First-principles data

CaInSb in Cmcm, #63 by r²SCAN+rVV10 => C44 25.2 GPa, C55 23.5 GPa, C66 26.4 GPa
GeOF2 in P21, #4 by r²SCAN+rVV10 => C44 15.1 GPa, C55 11.1 GPa, C66 11.4 GPa, C15 -0.9 GPa, C25 -1.1 GPa, C35 0.8 GPa
Gd5O4(SeO3)2Br3 in C2/m, #12 by r2SCAN => C44 17.2 GPa, C55 17.7 GPa, C66 46.4 GPa, C15 -10.2 GPa, C25 -10.0 GPa, C35 -16.5 GPa
RuOF3 in P212121, #19 by r2SCAN => C11 44.2 GPa, C12 23.8 GPa, C13 8.0 GPa, C22 132 GPa, C23 36.3 GPa, C33 86.0 GPa
Sr3Ir2In3 in Cmcm, #63 by r2SCAN => C44 20.7 GPa, C55 17.5 GPa, C66 23.1 GPa
Cs2AsH in Cmcm, #63 by r²SCAN+rVV10 => C11 18.3 GPa, C12 6.5 GPa, C13 10.3 GPa, C22 17.6 GPa, C23 6.6 GPa, C33 18.3 GPa
Y2ZrS5 in Pnma by r2SCAN => C44 51.2 GPa, C55 51.6 GPa, C66 48.2 GPa
Bi4Al7CrO18 in P2, #3 by r²SCAN+U => C46 1.5 GPa
Ba6OSe3S2 in C2/m, #12 by r²SCAN+rVV10 => C11 94.9 GPa, C12 21.1 GPa, C13 20.2 GPa, C22 73.4 GPa, C23 38.8 GPa, C33 75.1 GPa
Ti3WIr2 in Cmmm, #65 by r2SCAN => C44 101 GPa, C55 103 GPa, C66 143 GPa
C8H2O4Cl4 in P21/c by r²SCAN+rVV10 => C11 13.4 GPa, C12 9.0 GPa, C13 9.6 GPa, C22 26.4 GPa, C23 11.4 GPa, C33 30.8 GPa
Hf3Rh4Cu in Pmmm, #47 by r2SCAN => C11 298 GPa, C12 176 GPa, C13 156 GPa, C22 266 GPa, C23 147 GPa, C33 277 GPa
Ti4Rh2In5 in P2/m, #10 by r2SCAN => C46 1.5 GPa
V2SiO4 in Pnma, #62 by r²SCAN+U => C44 94.6 GPa, C55 83.0 GPa, C66 61.9 GPa
CuZn2F8 in C2/m, #12 by r2SCAN => C46 4.5 GPa
Ba6Bi4O in P4/mnc, #128 by r²SCAN+rVV10 => C11 52.4 GPa, C12 18.4 GPa, C13 15.2 GPa, C33 55.3 GPa, C44 18.5 GPa, C66 23.0 GPa